Ag₂GeS₃ (Cc) by DFT (r2SCAN) → hole mass (harmonic mean over directions) 0.501 m_e
BiFS (P6₃mc) by rev-vdW-DF2 → hole mass (harmonic mean over directions) 0.714 m_e, shear modulus (Hill average) 17.05 GPa, Young's modulus (Hill average) 46.33 GPa, elastic constant C11 99.12 GPa, elastic constant C12 44.11 GPa